According to r2SCAN+D4, monoclinic K₃AlGa₂Sb₃H₃ in Cm has a calculated band-gap energy of 1.60 eV.
According to HSE06, orthorhombic V₅Ru in Cmmm has a formation energy from the elements of -0.31 eV/atom.
Measurements on unstrained SnSe2 (CdI2 type, P-3m1) find a smallest direct gap of 1.62 eV (single crystal, 300 K, forbidden direct transitions, optical absorption edge). According to DD-r2SCANH, 1T-SnSe₂ in P-3m1 (shear strain of +1.5% between the [11-20] and [1-100] directions) has a calculated lowest direct bandgap of 2.111 eV.
According to LDA, tetragonal LaAu₅Zn in I-4m2 has a formation energy from the elements of -0.52 eV/atom.
At the rev-vdW-DF2 level, cubic SrAg₄In in F-43m shows a V/N of 21.4 A^3/atom.
At the HSE06+BSE level, monoclinic C₃BrN in P2₁/m (at 3 GPa) shows an Eb^exc of the direct-exciton ground state of 1.543 eV and a refractive index at λ = 589 nm from the Bethe–Salpeter equation of 2.257.
According to PBEsol0, trigonal Mg₃ZnO₄ in P3m1 (+2% [0001] uniaxial strain) has a calculated band-gap energy of 4.39 eV.
At the vdW-DF3-opt2 level, tetragonal HfZn₃ in P4/mmm shows a V/N of 15.7 A^3/atom.